r2SCAN predicts that BaTiF6 (barium hexafluorotitanate) (P2/m) (remark: doubtful) has an average electron effective mass of 1.45 m0.
PBEsol+SOC gives CSi5 (P3m1) a D(E) averaged from about 0.2 eV below to about 0.2 eV above EF of 0.111 states/eV per atom.
PET-OMAD-S (machine-learned potential) gives MgGeN2 (magnesium germanium nitride) (R3m) (+1% biaxial strain in the (0001) plane) a volume per atom of 12.2 Å³ per atom.
PBE gives 6H-silicon carbide (P6_3mc) a volumetric mass density of 3.156 g/cm3, a mean distance to the closest neighbouring atom of 1.898 Å, a lattice parameter a of 3.100 Å, a lattice constant c of 15.21 Å and a shortest Si–X distance (X any atom) of 1.897 Å. Measurements on it find a density of 3.2 g/cm³ (α (6H)) and a = 3.081, c = 15.092 Å (6H).
PBEsol gives CoCu (P-6m2) a Drude plasma frequency for light polarized in the basal plane of 6.770 eV, an intraband plasma frequency ωp (E ∥ c) of 5.653 eV, a ρ × λ (directional average) of 6.122 10⁻¹⁶ Ω m², an in-plane ρλ product of 5.341 10⁻¹⁶ Ω m², a ρ × λ parallel to the c axis of 8.654 10⁻¹⁶ Ω m² and a Hill-averaged Poisson ratio of 0.333.
PET-MAD-S 1.6 (machine-learned potential) gives ordered Al1.5Ga0.5O3 (R3) a volume per atom of 8.8 Å³ per atom.
PBEsol predicts that Mo3P (trimolybdenum phosphide) (I-42m) (+0.8% uniaxial strain along [100]) has a lattice constant c of 4.791 Å, a volumetric mass density of 9.273 g/cm3, a mean distance to the closest neighbouring atom of 2.455 Å, a min. Mo–1NN distance of 2.424 Å, a distance from molybdenum to the furthest atom in its first coordination sphere of 3.191 Å and a ⟨ε⊥⟩ of -0.272 %. Measurements on unstrained Mo3P (tetragonal, I-42m) find a density of 9.07 g/cm³. Measurements on unstrained Mo3P (α-V3S type, I-42m) find a = 9.794, c = 4.827 Å.
PBE predicts that In2GaAlAs4 (P3m1) has a volumetric mass density of 4.888 g/cm3, a mean distance to the closest neighbouring atom of 2.553 Å, a lattice parameter a of 4.205 Å, a lattice constant c of 13.89 Å and an average distance from the As site to its 4 nearest neighbors of 2.586 Å.
HSE06@PBE predicts that a nanosheet of InTe (indium monotelluride) has a computed Eg^dir of 2.343 eV.
PBEsol predicts that InAlO3 (R32) has a computed Eg^dir of 2.815 eV.
PBE+D3(BJ) predicts that ordered MoS0.75Te1.25 (Pm) has a D(E) averaged from about 0.4 eV below to about 0.4 eV above EF of 0.380 states/eV per atom.
revPBE gives Ti5S8 (C2/m) (-1.2% biaxial strain in the (001) plane) a D(E) averaged from about 0.4 eV below to about 0.4 eV above EF of 0.560 states/eV per atom.